DFT results

Compound & Space group & Theory & Result \\
\hline
BiCrO4 & P21/c & r²SCAN+U+rVV10 & V/N 13 Å³ per atom \\
TlRb$_3$Te$_4$ & Immm & r²SCAN+rVV10 & energy separation between the two highest valence bands 0.01 eV \\
Ba10CuZn4W5O30 & P-1 & r²SCAN+U & saturation magnetic polarisation J$_s$ 0.017 T \\
Mg$_2$BaN$_2$ & P-3m1 & DFT-r2SCAN & energy above the ground-state hull 79 meV atom⁻¹; cohesion energy 3.75 eV/atom; mass density 4.52 g/cm³ \\
AlIrV$_6$ & Amm2 & DFT-r2SCAN & density of states at the Fermi level with spin-orbit coupling 0.41 per eV per atom; atomization energy per atom with SOC 5.06 eV/atom \\
Ra2NiNpO6 & Fm-3m & r²SCAN+U & V/N 15 Å³ per atom \\
Nb$_5$Ta$_7$ & Cmmm & DFT-r2SCAN & reflectance (λ = 450 nm) 48 %; reflectance (λ = 550 nm) 43 %; reflectance (λ = 633 nm) 49 %; reflectance (λ = 650 nm) 54 % \\
FeMoBaP$_2$ & I-4m2 & DFT-r2SCAN & elastic tensor component C$_{11}$ 133 GPa; elastic tensor component C$_{12}$ 71.3 GPa; elastic tensor component C$_{13}$ 58.6 GPa; elastic tensor component C$_{33}$ 119 GPa; elastic tensor component C$_{44}$ 38.0 GPa; elastic tensor component C$_{66}$ 78.9 GPa \\